Simulation summary

Crystal  Symmetry  System  Functional  Remark  Result
orthorhombic YNiCu  Pmma, no. 51  -  LDA  -  lowest optical-branch frequency at the BZ center (negative for an imaginary mode) 84.18 1/cm
orthorhombic SnPb6Si  Amm2, no. 38  -  PET-OMAD-S (machine-learned potential)  -  lowest optical-branch frequency at the BZ center (negative for an imaginary mode) 14.95 1/cm
tetragonal Ti3Co2Cu  P4/mmm, no. 123  -  EAM (force field)  -  lowest optical-branch frequency at the BZ center (negative for an imaginary mode) 127.7 1/cm
tetragonal ZrZn2Sb  I-4m2, no. 119  -  PBEsol  -  lowest optical-branch frequency at the BZ center (negative for an imaginary mode) 81.67 1/cm
tetragonal BeCdSnO4  I-4, no. 82  -  PBEsol  -  lowest optical-branch frequency at the BZ center (negative for an imaginary mode) 103.1 1/cm; ⟨ε_∞⟩ 4.180; n_avg (long-wavelength limit, mean over directions) 2.045
orthorhombic Ca2SiSe4  Cmmm, no. 65  -  SevenNet-l3i5 (machine-learned potential)  -  lowest optical-branch frequency at the BZ center (negative for an imaginary mode) -43.60 1/cm
rhombohedral V2Mn3CoPb2  R3m, no. 160  -  MACE-MPA-0 (machine-learned potential)  -  lowest optical-branch frequency at the BZ center (negative for an imaginary mode) 60.62 1/cm
hexagonal Nb3Co2Al3  P-62m, no. 189  -  PBEsol  -  lowest optical-branch frequency at the BZ center (negative for an imaginary mode) 129.4 1/cm
KTlZn2P2  P-3m1  -  r2SCAN  -  lowest optical-branch frequency at the BZ center (negative for an imaginary mode) 39.65 1/cm
tetragonal Ba3SrTi4O10  I4/mmm, no. 139  -  r2SCAN  -  lowest optical-branch frequency at the BZ center (negative for an imaginary mode) -77.36 1/cm
triclinic MnC18N5H16O4  P-1, no. 2  uniaxial [001] strain of +1.5%  rVV10  doubtful: the cell isn't fully relaxed  lowest optical-branch frequency at the BZ center (negative for an imaginary mode) 31.42 1/cm
monoclinic Sr2LuInTe4  P2/m, no. 10  -  PBEsol  -  lowest optical-branch frequency at the BZ center (negative for an imaginary mode) 38.86 1/cm